At the transition-state theory on HSE06-D3(BJ)//r2SCAN+rVV10 level, the reaction O-GaEt2* + N2O → O-GaEt(OEt)* + N2 (oxidant's insertion; following O-H* + GaEt3 → O-GaEt2* + C2H6; the grafted Ga is bonded to one O and one OH of the surface) on α-cristobalite SiO2(101) with a single-silanol surface concentration of 4.9 × 10¹⁴ cm⁻² (1.63 nm² cell) (remark: not checked against measurements) shows a log10 of the rate of crossing the barrier in s⁻¹ (from the gas at 1 Torr, per free site, 100 °C) of -22.2, a log10 of the rate of crossing the barrier in s⁻¹ (from the gas at 1 Torr, per free site, 200 °C) of -16.8, a log10 of the rate of crossing the barrier in s⁻¹ (from the gas at 1 Torr, per free site, 300 °C) of -13.2, a log10 of the rate of crossing the barrier in s⁻¹ (from the gas at 1 Torr, per free site, 400 °C) of -10.7, a log10 of the rate constant of crossing the barrier in s⁻¹ (from the adsorbed state, 100 °C) of -15.5 and a log10 of the rate constant of crossing the barrier in s⁻¹ (from the adsorbed state, 200 °C) of -9.6.
At the transition-state theory on HSE06-D3(BJ)//r2SCAN+rVV10 level, the reaction Si3H8(g) → Si2H5* + SiH3* (dissociative adsorption) at two neighbouring top atoms (bare Si and bare Si) on otherwise hydrogen-covered silicon (111) surface (1.15 nm² cell) (remark: r2SCAN+rVV10 missed its lab check on barriers; a lower path may exist) shows a log10 of the rate of crossing the barrier in s⁻¹ (from the gas at 1 Torr, per free site, 400 °C) of 1.2, a log10 of the rate of crossing the barrier in s⁻¹ (from the gas at 1 Torr, per free site, 600 °C) of 1.2, a log10 of the rate of crossing the barrier in s⁻¹ (from the gas at 1 Torr, per free site, 800 °C) of 1.3, a log10 of the rate of crossing the barrier in s⁻¹ (from the gas at 1 Torr, per free site, 1000 °C) of 1.4, a log10 of the rate constant of crossing the barrier in s⁻¹ (from the adsorbed state, 400 °C) of 8.5 and a log10 of the rate constant of crossing the barrier in s⁻¹ (from the adsorbed state, 600 °C) of 9.4.
According to transition-state theory on HSE06-D3(BJ)//r2SCAN+rVV10, the etch step (*Ge)(*GeH)2Ge(CH3) + HCl(g) → (*Ge)(*GeH)GeCl(CH3) + *GeH2 (HCl breaking the Ge-Ge chain bond) on Ge(110), with one H on each top Ge atom (1.36 nm² cell) (remark: r2SCAN+rVV10 missed its lab check on barriers; a lower path may exist) has a log10 of the rate of crossing the barrier in s⁻¹ (from the gas at 1 Torr, per free site, 25 °C) of -25.8, a log10 of the rate of crossing the barrier in s⁻¹ (from the gas at 1 Torr, per free site, 250 °C) of -13.2, a log10 of the rate of crossing the barrier in s⁻¹ (from the gas at 1 Torr, per free site, 600 °C) of -6.3, a log10 of the rate constant of crossing the barrier in s⁻¹ (from the adsorbed state, 25 °C) of -19.5 and a log10 of the rate constant of crossing the barrier in s⁻¹ (from the adsorbed state, 250 °C) of -5.9.
According to transition-state theory on r2SCAN+rVV10, the etch step PF3(g) → F (on 1 Al) + PF2 (on 1 Al and 1 O), with the surface's Al-O parted (PF3 breaking its P-F bond) on pristine (0001) facet of α-Al2O3 (1.37 nm² cell) (remark: not checked against measurements) has a log10 of the rate of crossing the barrier in s⁻¹ (from the gas at 1 Torr, per free site, 600 °C) of 3.5, a log10 of the rate constant of crossing the barrier in s⁻¹ (from the adsorbed state, 25 °C) of 7.0, a log10 of the rate constant of crossing the barrier in s⁻¹ (from the adsorbed state, 250 °C) of 9.0 and a log10 of the rate constant of crossing the barrier in s⁻¹ (from the adsorbed state, 600 °C) of 10.1.
At the transition-state theory on HSE06-D3(BJ)//r2SCAN+rVV10 level, the etch step F2(g) → F (on a further Ge) + F (on a further Si), with the surface's Ge-Si parted (the first reaction of F2 near the Si-Ge back bond of (*Ge)SiF3; once the site has reacted with 2 F2) on Si0.5Ge0.5(100)-2×1 capped with one F per dimer atom (near the site: one Ge atom starts bonded to Si at 2.36, Ge at 2.43, Ge at 2.44, Ge at 2.45 Å, 1.22 nm² cell) (remark: r2SCAN+rVV10 missed its lab check on barriers; another bond may react more easily; one random arrangement of the alloy; the saddle may be that of another motion) shows a log10 of the rate of crossing the barrier in s⁻¹ (from the gas at 1 Torr, per free site, 25 °C) of 1.5, a log10 of the rate of crossing the barrier in s⁻¹ (from the gas at 1 Torr, per free site, 250 °C) of 2.3 and a log10 of the rate of crossing the barrier in s⁻¹ (from the gas at 1 Torr, per free site, 600 °C) of 2.9.
According to transition-state theory on HSE06-D3(BJ)//r2SCAN+rVV10, the reaction N-Zr(NH2)(NMe2)2* + NH3 → N-Zr(NH2)2(NMe2)* + HNMe2 (co-reactant's ligand exchange; following N-H* + Zr(NMe2)4 → N-Zr(NMe2)3* + HNMe2 and then N-Zr(NMe2)3* + NH3 → N-Zr(NH2)(NMe2)2* + HNMe2; the grafted Zr is bonded to one NH and one NH2 of the surface) on β-Si3N4(0001) with 6.0 NH2 and 6.0 NH per nm² (1.50 nm² cell) (remark: r2SCAN+rVV10 missed its lab check on barriers; the products lie above the transition state) has a log10 of the rate of crossing the barrier in s⁻¹ (from the gas at 1 Torr, per free site, 100 °C) of -0.7, a log10 of the rate of crossing the barrier in s⁻¹ (from the gas at 1 Torr, per free site, 200 °C) of -0.1, a log10 of the rate of crossing the barrier in s⁻¹ (from the gas at 1 Torr, per free site, 300 °C) of 0.4, a log10 of the rate of crossing the barrier in s⁻¹ (from the gas at 1 Torr, per free site, 400 °C) of 0.7, a log10 of the rate constant of crossing the barrier in s⁻¹ (from the adsorbed state, 100 °C) of 3.3 and a log10 of the rate constant of crossing the barrier in s⁻¹ (from the adsorbed state, 200 °C) of 5.4.
At the transition-state theory on r2SCAN+rVV10 level, the reaction SnH4(g) + H* → SnH3* + H2(g) (exchange with a surface group; the two bonds swap partners) at a surface Sn atom next to Ge on H-terminated Ge(001)-(2×1) (2.56 nm² cell) (remark: not checked against measurements) shows a log10 of the rate of crossing the barrier in s⁻¹ (from the gas at 1 Torr, per free site, 300 °C) of -6.6, a log10 of the rate of crossing the barrier in s⁻¹ (from the gas at 1 Torr, per free site, 400 °C) of -5.1, a log10 of the rate of crossing the barrier in s⁻¹ (from the gas at 1 Torr, per free site, 500 °C) of -4.1, a log10 of the rate constant of crossing the barrier in s⁻¹ (from the adsorbed state, 300 °C) of 1.4, a log10 of the rate constant of crossing the barrier in s⁻¹ (from the adsorbed state, 400 °C) of 3.0 and a log10 of the rate constant of crossing the barrier in s⁻¹ (from the adsorbed state, 500 °C) of 4.2.
At the transition-state theory on ωB97M-V//r2SCAN+rVV10 level, the reaction N-H* + SiCl4 → N-SiCl3* + HCl (first ligand exchange) on AlN(10-10) with Al-NH2 and N-H surface groups, one on each top Al and N atom (0.93 nm² cell) (remark: r2SCAN+rVV10 missed its lab check on barriers; the products lie above the transition state; the saddle may be that of another motion) shows a log10 of the rate of crossing the barrier in s⁻¹ (from the gas at 1 Torr, per free site, 200 °C) of 3.8, a log10 of the rate of crossing the barrier in s⁻¹ (from the gas at 1 Torr, per free site, 300 °C) of 3.0, a log10 of the rate of crossing the barrier in s⁻¹ (from the gas at 1 Torr, per free site, 400 °C) of 2.5, a log10 of the rate constant of crossing the barrier in s⁻¹ (from the adsorbed state, 100 °C) of 4.8, a log10 of the rate constant of crossing the barrier in s⁻¹ (from the adsorbed state, 200 °C) of 6.5 and a log10 of the rate constant of crossing the barrier in s⁻¹ (from the adsorbed state, 300 °C) of 7.5.
At the transition-state theory on HSE06-D3(BJ)//r2SCAN+rVV10 level, the reaction PH3(g) → PH2* + H* (dissociative adsorption) at the two atoms of one dimer (bare C and bare C) on otherwise H-terminated diamond(001)-(2×1) surface (1.01 nm² cell) (remark: r2SCAN+rVV10 missed its lab check on barriers; a lower path may exist) shows a log10 of the rate of crossing the barrier in s⁻¹ (from the gas at 1 Torr, per free site, 700 °C) of 3.3, a log10 of the rate of crossing the barrier in s⁻¹ (from the gas at 1 Torr, per free site, 900 °C) of 3.4 and a log10 of the rate of crossing the barrier in s⁻¹ (from the gas at 1 Torr, per free site, 1100 °C) of 3.6.
According to transition-state theory on RPBE//r2SCAN+rVV10, the etch step (*Si)CH3 + H(g) → *Si• + CH4(g) (H• breaking the last C-Si back bond, from the C side; once the site has reacted with 2 H2) on 4H-SiC(000-1), with one H on each top C atom (0.98 nm² cell) (remark: r2SCAN+rVV10 missed its lab check on barriers; a lower path may exist; on the hexagonally stacked one of this polytype's two terraces; semilocal DFT tends to lower or remove radicals' barriers) has a log10 of the rate of crossing the barrier in s⁻¹ (from the gas at 1 Torr, per free site, 25 °C) of 1.0, a log10 of the rate of crossing the barrier in s⁻¹ (from the gas at 1 Torr, per free site, 250 °C) of 2.9 and a log10 of the rate of crossing the barrier in s⁻¹ (from the gas at 1 Torr, per free site, 600 °C) of 3.9.
According to transition-state theory on RPBE//r2SCAN+rVV10, the reaction H2O(g) + C2H5* → OH* + C2H6(g) (exchange with a surface group; the molecule's H atom bonds to the surface group's C atom, and the rest of the molecule stays on the surface) at a surface In atom on otherwise H-covered InN(0001) (H on three top atoms in four, a neighbouring In bears H, 1.30 nm² cell) (remark: not checked against measurements) has a log10 of the rate of crossing the barrier in s⁻¹ (from the gas at 1 Torr, per free site, 400 °C) of 0.6, a log10 of the rate of crossing the barrier in s⁻¹ (from the gas at 1 Torr, per free site, 550 °C) of 1.0, a log10 of the rate of crossing the barrier in s⁻¹ (from the gas at 1 Torr, per free site, 700 °C) of 1.2, a log10 of the rate constant of crossing the barrier in s⁻¹ (from the adsorbed state, 400 °C) of 7.2, a log10 of the rate constant of crossing the barrier in s⁻¹ (from the adsorbed state, 550 °C) of 8.2 and a log10 of the rate constant of crossing the barrier in s⁻¹ (from the adsorbed state, 700 °C) of 8.9.
According to transition-state theory on r2SCAN+rVV10, the reaction OH* + H2O2 → OOH* + H2O (surface group's replacement) on amorphous InGaZnO4 with a surface OH density of 6.9 nm⁻² (1.16 nm² cell) (remark: not checked against measurements; a higher saddle may lie on the way; one patch of a glass that a learned potential made; the products lie above the transition state) has a log10 of the rate of crossing the barrier in s⁻¹ (from the gas at 1 Torr, per free site, 400 °C) of 4.5, a log10 of the rate constant of crossing the barrier in s⁻¹ (from the adsorbed state, 100 °C) of 3.4, a log10 of the rate constant of crossing the barrier in s⁻¹ (from the adsorbed state, 200 °C) of 5.2, a log10 of the rate constant of crossing the barrier in s⁻¹ (from the adsorbed state, 300 °C) of 6.3 and a log10 of the rate constant of crossing the barrier in s⁻¹ (from the adsorbed state, 400 °C) of 7.1.